{"compound": "ordered CsZn1.5Cd2.5PAs2", "space_group": "Fmm2", "method": "WC", "remark": "doubtful: it includes the strain energy of another functional's geometry", "energy of mixing from CsZn4PAs2 and CsCd4PAs2 in the P4/mmm structure [meV/atom]": 24.11}
{"compound": "CsZnCd3PAs2", "space_group": "Fmmm", "method": "PBEsol", "remark": "doubtful: the cell and its end members may not have kept one structure", "energy of mixing from CsZn4PAs2 and CsCd4PAs2 in the P4/mmm structure [meV/atom]": 19.14}